## cadmium zinc sulfide CdZnS2 [P-4m2], +1% biaxial strain in the (110) plane
PBE+D3 results
energy relative to the unstrained cell: 0.827 meV/atom
mean in-plane stress, positive in tension: 0.647 GPa

## copper aluminum gallium oxide Cu2AlGaO4 [P-3m1], -2% biaxial strain in the (0001) plane
TPSS results
energy relative to the unstrained cell: 9.640 meV/atom
mean in-plane stress, positive in tension: -6.792 GPa

## Al2Ga3As2Sb3 [Imm2], +5.4% shear strain between [001] and [010]
PET-MAD-S 1.6+D3(BJ) (machine-learned potential) results
energy relative to the unstrained cell: 10.56 meV/atom
shear stress: 2.413 GPa

## indium gallium arsenide InGa6As7 [R3m], -1.6% biaxial strain in the (11-20) plane
PET-MAD-S 1.6+D3(BJ) (machine-learned potential) results
energy relative to the unstrained cell: 5.098 meV/atom
mean in-plane stress, positive in tension: -2.272 GPa

## γ-GaSe, +3% biaxial strain in the (0001) plane
r2SCAN+D3(BJ)-ATM results
energy relative to the unstrained cell: 15.97 meV/atom
mean in-plane stress, positive in tension: 3.287 GPa

## strontium ruthenium niobium oxide Sr2RuNbO6 [P4/mmm], -1.5% biaxial strain in the (001) plane
DFT (PBE) results
energy relative to the unstrained cell: 7.858 meV/atom
mean in-plane stress, positive in tension: -6.402 GPa

## ZnWO4, sheet, -1% biaxial strain in its plane
DFT (PBEsol) results
energy relative to the unstrained cell: 2.878 meV/atom
mean in-plane stress, positive in tension: -1.737 N/m

## strontium magnesium selenide SrMgSe2 [R-3m], +1.5% biaxial strain in the (0001) plane
PBEsol+D3 results
energy relative to the unstrained cell: 3.566 meV/atom
mean in-plane stress, positive in tension: 1.457 GPa

## CdZnO2 [P-4m2], +1% biaxial strain in the (100) plane
DFT (PBEsol) results
energy relative to the unstrained cell: 1.453 meV/atom
mean in-plane stress, positive in tension: 1.589 GPa

## scandium bismuth iron oxide ScBi2FeO6 [R3], +1.5% biaxial strain in the (0001) plane
PET-OMat-S (machine-learned potential) results
remark: not the ground state
energy relative to the unstrained cell: 5.141 meV/atom
mean in-plane stress, positive in tension: 3.924 GPa

## magnesium zinc titanium oxide MgZnTi2O6 [R3], -0.5% biaxial strain in the (0001) plane
WC results
remark: doubtful: it includes the strain energy of another functional's geometry
energy relative to the unstrained cell: -1.185 meV/atom

## MnFePd3Ni3 [P4mm], -1.5% biaxial strain in the (001) plane
MACE-MPA-0 (machine-learned potential) results
energy relative to the unstrained cell: 3.395 meV/atom
mean in-plane stress, positive in tension: -2.902 GPa